compound  symmetry  system  theory  remark  result
AgCuS  Cmcm  neutral Cu-on-Ag antisite, 24-atom cell, from the pure elements  PBEsol  -  formation energy E_f 0.04 eV
Sn3GeSi2  Cm, monoclinic  neutral Sn_Ge defect (next to 1 Si and 3 Sn), 36-atom cell  r²SCAN  -  calculated largest energy gap near the Fermi level 0.394 eV; calculated electronic gap between occupied and empty levels 0.394 eV
Cs2SrMnBr6  P-3m1, trigonal  -  r²SCAN  -  cell volume per atom 38.6 Å^3/atom
Zr6FeCo5  Cmmm  (010) surface, 6.7 Å film  r²SCAN  -  surface energy σ 2.03 J/m²
chalcopyrite InGaSb2  -  Si_In defect, 1 in 8  HSE06  doubtful: it includes the strain energy of another functional's geometry  energy of substitution 1.66 eV
YCu4Ga8  C2/m, monoclinic  neutral v_Cu defect, 26-atom cell, from the pure elements  PBEsol  -  formation energy E_f 0.27 eV
VW5N6  P-6m2, hexagonal  -  SCAN+rVV10  -  D(E) averaged from about 0.4 eV below to about 0.4 eV above EF 0.475 states/eV per atom
Hf3MoRu2  P4/mmm, tetragonal  (110) surface, 9.1 Å film  HSE06  doubtful: it includes the strain energy of another functional's geometry  surface energy σ 2.59 J/m²
FeAsP  P2/m, monoclinic  -  PBEsol+DMFT  -  largest paramagnetic-state d-shell local moment at long times 0.177 μB; maximum short-time (τ = 0) d-shell moment 1.608 μB
GaAl2N2P  P3m1  Mg substituting for Al (site 3 of 4), 1 in 16  HSE06  -  energy of substitution 0.07 eV
Ba2SrSnO  P4/mmm, tetragonal  -  r²SCAN  doubtful: the cell and its end members may not have kept one structure  mixing enthalpy with respect to Pm-3m Ba3SnO and Pm-3m Sr3SnO 22.87 meV atom⁻¹
IrPdSi2  Pmc21  (010) surface, 12.1 Å film  BEEF-vdW  doubtful  vacuum work function 4.56 eV